Calculated properties

We ran r2SCAN on GaAlB2N4 (Amm2) (-0.8% biaxial strain in the (001) plane) and found that its frequency of the lowest Γ-point optical mode (negative values denote imaginary frequencies) is 197.9 cm⁻¹, its directionally averaged lattice thermal conductivity κ_L at 300 K is 72.48 W/m-K and its average lattice thermal conductivity of the isotopically pure crystal at 300 K is 77.10 W/m-K.

When Ca4BiTe2I (I4/mmm, no. 139) is calculated with PBEsol, the bulk modulus B is 35 GPa.